r2SCAN+SOC gives MoReS2Te2 (space group Imm2, no. 44) a near-Fermi-level density of states (DOS, window half-width ≈ 0.4 eV) of 0.382 states/eV per atom.
PBEsol predicts that TaNbCN (space group P3m1, no. 156) has a near-Fermi-level density of states (DOS, window half-width ≈ 0.4 eV) of 0.379 states/eV per atom.
LDA gives neutral magnesium on the yttrium site (Mg_{Y}) (next to 6 Mg and 6 Y) in MgY2 (space group R32, no. 155) (24-atom cell) a near-Fermi-level density of states (DOS, window half-width ≈ 0.4 eV) of 1.285 states/eV per atom.
PBEsol predicts that YNi2B2C (space group I4/mmm) has a near-Fermi-level density of states (DOS, window half-width ≈ 0.4 eV) of 0.393 states/eV per atom.